formula	system	functional	remark	log10 of the site-normalized net reaction rate in s⁻¹ at 150 °C, with competing channels neglected	log10 of the site-normalized net reaction rate in s⁻¹ at 250 °C, with competing channels neglected	log10 of the site-normalized net reaction rate in s⁻¹ at 350 °C, with competing channels neglected
amorphous SiO2 surface bearing 4.1 OH groups per nm²	reaction O-H* + Hf(MeCp)2Me(OMe) → O-Hf(MeCp)2Me* + MeOH (Hf(MeCp)2Me(OMe) = methoxo(methyl)bis(methylcyclopentadienyl)hafnium) at a full inhibitor layer of trimethoxy(propyl)silane (bound by Si(nPr)(OMe)3 + H* → SiC5H13O2* + CH4O; 2.8 per nm²), less one molecule per cell,, lateral cell area 1.45 nm², under 10 Pa of gas	transition-state theory on HSE06-D3(BJ)//r2SCAN+rVV10	not checked against measurements; a spectator ligand has slipped on or left its metal; one patch of a glass that a learned potential made; the slab has a lower form; with estimated vibrations	-6.0	-5.8	-5.6